DFT results

Formula; Symmetry; Case; Theory; Remark; Formation energy [eV/atom]
Na5HCl4; C2/m; -; PBEsol; -; -1.51
Al5InAs6; C2; -; LDA; doubtful: it includes the strain energy of another functional's geometry; -0.45
PdFeHf2Sb2; I-42d; -; r2SCAN+rVV10; -; -0.64
Hf2Ti4In3; C2/m; -; HSE06; doubtful: it includes the strain energy of another functional's geometry; -0.16
Ba2RhNi2; R-3m; -; optB86b-vdW; doubtful: it includes the strain energy of another functional's geometry; -0.13
Ir3Mn3Zr3Si2Ge; Imm2; -; HSE06; -; -0.36
K2SiF2Br2Cl2; Fmmm; -; r2SCAN; -; -2.18
Cd2ZnS2Te; Imm2; -; r2SCAN+D4+SOC; doubtful: it includes the strain energy of another functional's geometry; -0.73
Sb2STe2; R-3m; sheet, 1 layer; r2SCAN+rVV10; -; -0.15
Co2FeGe2; Pmma; -; MACE-MPA-0 (machine-learned potential); -; -0.17
ScYC3N6; Cm; -; MACE-MPA-0 (machine-learned potential); -; -0.81
W2SeTe3; P2/m; -; HSE06; doubtful: it includes the strain energy of another functional's geometry; -0.23